DFT results

We ran r2SCAN+rVV10 on an Al atom (in C4H10AlO; bonded to O and C, and to 2 Pt of the surface) of the adsorbed product of the step AlMe2(OiPr) → AlMe(OiPr)* + Me* on adsorbate-free Pt (111) facet (coverage = 0.94/nm2) (remark: the program warned about the relaxation's electronic state; the product may have lower forms) and found that its bond length Al-O is 1.79 Å, its bond length Al-C is 1.95 Å, its shortest bond length Al-Pt (to the surface) is 2.46 Å, its longest bond length Al-Pt (to the surface) is 2.47 Å and its height above the adsorbate-free surface's top heavy atom is 2.0 Å.
We ran PBEsol at r2SCAN's lattice on an aluminum-for-scandium substitution adjacent to a missing oxygen atom in C-type Sc₂O₃ (q = +1, point group C1) and found that its bond length Al-O (the shortest at the defect) is 1.852 Å.